First-principles data

Task: estimate the HSEsol result for tetragonal Rb₂HgSnTe₄ (#121).
Answer: enthalpy of formation -0.67 eV atom⁻¹

Q: What does r2SCAN+U give for Ni2ScRuO6 (R3) (remark: the magnetic order is undecided)?
A: The maximum local magnetic moment is 1.62 μB and the saturation magnetization is 0.11 T.

Q: What does r2SCAN+U give for monoclinic Li₄Co₇O₁₄ (#12)?
A: The density is 4.85 g/cc and the ΔE vs. competing phases is 41 meV/atom.

Q: What does HSEsol give for triclinic Rb₂CuP₃S₉ (#1)?
A: The net spin moment is 0.00 Bohr magnetons per atom.

Task: estimate the r2SCAN+rVV10 result for K2CeBr6 (C2/m).
Answer: density 3.74 g/cc, ΔE vs. competing phases 15 meV/atom and cohesive energy (E_coh) 3.56 eV atom⁻¹

Task: estimate the r²SCAN result for orthorhombic Pa₂O₅ (#65).
Answer: enthalpy of formation -3.77 eV atom⁻¹

Q: What does r²SCAN give for rhombohedral HfTi₈C (#160)?
A: The net spin moment is 0.00 Bohr magnetons per atom.

Task: estimate the LDA result for Cs2VO2(AsO4) (Pmc21).
Answer: enthalpy of formation -2.18 eV atom⁻¹